Crystal	Space group	System	Theory	Remark	Result
Pt2HfS3Se3	#156	substitutional Br impurity at the S site (site 1 of 3), 1-in-12 replacement	OFR2	doubtful	net spin magnetization integrated over the cell 0.988 μ_B; largest atomic spin magnetic moment 0.142 μ_B
SnPb4S5	#12	-	DFT (PBEsol)	-	bulk modulus B0 60 GPa
Ni3TiSi4	#6	neutral Si vacancy (site 4 of 4), relative to the pure elements, supercell of 32 atoms	DFT (PBEsol)	-	formation energy 1.72 eV
Mg2Y3Sc	P4/mmm	(101) surface, 10.4 Å film	r2SCAN+SOC	-	work function φ 3.29 eV
beta-Y2Si2O7	-	substitutional Sc impurity at the Y site, 1-in-6 replacement	DD-RSH-CAM	-	theoretical max. energy gap near EF 8.793 eV; theoretical E_gap (HOMO-LUMO) 8.793 eV
Pb2Cd3BaSr2Te8	#12	-	SevenNet-l3i5 (machine-learned potential)	-	V/N 34.7 Å³/atom
AlRu6Nb2Ti3	#25	substitutional Ta impurity at the Ti site (next to 8 Ru), 1-in-6 replacement	r2SCAN meta-GGA	-	unit-cell edge length a 3.100 Å; b-axis length 6.176 Å; lattice constant c 9.273 Å; ⟨dNN⟩ (dopant site, 8-fold coordination) 2.683 Å; relative change in mean atomic volume 0.726 %
Al2Nb2Ti3	#166	neutral Nb-on-Ti antisite (next to 6 Al, 2 Nb and 6 Ti), supercell of 28 atoms	DFT (PBEsol)	-	density of states within about 0.4 eV of the Fermi energy 1.061 states/eV per atom
Cs5H4Br	#12	neutral Cs vacancy (next to 6 H), supercell of 30 atoms	HSE06 hybrid DFT	-	theoretical max. energy gap near EF 3.703 eV; theoretical E_gap (HOMO-LUMO) 0.000 eV; net spin magnetization integrated over the cell 1 μ_B; largest atomic spin magnetic moment 0.159 μ_B
Ag3Zr2(110)	#139	9.5 Å thick	HSE06 hybrid DFT	-	work function φ 3.99 eV
BaNbP2O8	P-3m1	Sn substituting for P, 1 in 6	optB88-vdW	-	density of states within about 0.4 eV of the Fermi energy 0.011 states/eV per atom
Ga2ZnY	#123	substitutional Lu impurity at the Y site, 1-in-8 replacement	HSE06 hybrid DFT	-	substitutional energy 0.19 eV
Ag3Pt	#221	substitutional Cd impurity at the Ag site, 1-in-24 replacement	r2SCAN meta-GGA	-	substitutional energy -0.74 eV
Al6Ru	#63	substitutional Ge impurity at the Ru site, 1-in-4 replacement	SOGGA11	-	density of states within about 0.4 eV of the Fermi energy 0.370 states/eV per atom
Al3Fe2(001)	#139	14.2 Å thick	DFT-LDA	-	theoretical electronic band gap 0.00 eV
ScMnPt2	I4/mmm	(100) surface, 6.1 Å film	r2SCAN meta-GGA	-	density of states within about 0.2 eV of the Fermi energy 0.531 states/eV per atom; spin polarisation near the Fermi level -11.86 %; largest atomic spin magnetic moment 4.481 μ_B
Ga2MgSiN4(100)	#121	4.5 Å thick	HSE06 hybrid DFT	-	theoretical direct gap Eg,dir 0.304 eV
Sn3CuNi3	#8	-	r2SCAN+rVV10	-	formation energy per atom -0.07 eV per atom
InAgS2	#31	substitutional Te impurity at the S site (next to 1 Ag and 3 In), 1-in-16 replacement	DFT (PBEsol)	-	substitutional energy 0.55 eV
Al2S3	#12	-	r2SCAN meta-GGA	-	unit-cell edge length a 15.36 Å; b-axis length 3.607 Å; lattice constant c 6.985 Å
IrMg4Ca	#51	neutral Ir vacancy, supercell of 24 atoms	DFT (PBEsol)	-	density of states within about 0.4 eV of the Fermi energy 0.546 states/eV per atom
NiV2Se6	C2/m	Hf substituting for V, 1 in 6	N12-SX	-	density of states within about 0.4 eV of the Fermi energy 0.143 states/eV per atom
Pd20Te7	R-3	Br substituting for Te (12-fold site), 1 in 14	DFT (PBEsol)	-	unit-cell edge length a 11.84 Å; lattice constant c 11.07 Å; ⟨dNN⟩ (dopant site, 12-fold coordination) 2.924 Å; relative change in mean atomic volume -0.320 %
WNb(110)	#38	7.8 Å thick	SOGGA	-	density of states within about 0.2 eV of the Fermi energy 0.943 states/eV per atom